Task: estimate the WC result for ThCr2Si2-type LaCo2Si2 (remark: doubtful: it includes the strain energy of another functional's geometry).
Answer: formation enthalpy -0.74 eV per atom

Q: What does MACE-MPA-0 (machine-learned potential) give for In5PAs2Sb2 [No. 8]?
A: The formation enthalpy is -0.18 eV per atom.

Task: estimate the GGA-PBEsol result for cubic Laves phase SrAl2.
Answer: formation enthalpy -0.28 eV per atom

Task: estimate the r²SCAN result for CaPb5SnGeO2 [Amm2].
Answer: formation enthalpy -0.56 eV per atom

Task: estimate the WC result for a sheet of Sc4Te3Se3 (remark: doubtful: it includes the strain energy of another functional's geometry).
Answer: formation enthalpy -1.39 eV per atom

Q: What does r²SCAN+D3(BJ) give for ScAl3O6 [No. 148] (remark: doubtful: it includes the strain energy of another functional's geometry)?
A: The formation enthalpy is -3.36 eV per atom.

Q: What does PW91 give for Nb4CN2 [No. 139] (remark: doubtful: it includes the strain energy of another functional's geometry)?
A: The formation enthalpy is -0.92 eV per atom.

Task: estimate the r²SCAN result for Zn3Sc2O6 [No. 160] (remark: doubtful: it includes the strain energy of another functional's geometry).
Answer: formation enthalpy -2.59 eV per atom